DFT results

Q: What does r2SCAN+rVV10 give for the reaction Ti-O + HBr → Ti-Br + H-O of one molecule with one Ti-O bond in TiO<sub>2</sub> with an amorphous structure (at one 1.74 Å bond picked as typical, with the attacked Ti bonded to 6 O, and the leaving O to 2 Ti at an angle of 165° to the bond, before the molecule comes) (remark: a learned potential made the glass)?
A: The partial charge of the attacked titanium from Bader analysis is 2.33 e and the q<sub>Bader</sub>(leaving O) is -1.06 e.

Task: estimate the r2SCAN+rVV10 result for the reaction Ti-O + H2 → Ti-H + H-O of one molecule with one Ti-O bond in amorphous SrTiO3 (at one 1.8 Å bond picked as typical, with the attacked Ti bonded to 4 O, and the leaving O to 1 Ti and 4 Sr at angles of 83°, 86°, 106° and 120° to the bond, with the molecule beside it, before it reacts) (remark: a learned potential made the glass).
Answer: partial charge of the attacked titanium from Bader analysis 2.15 e, q<sub>Bader</sub>(leaving O) -1.31 e, Bader charge on the attacking H atom of the molecule 0.00 e and Bader charge of the transferred hydrogen -0.02 e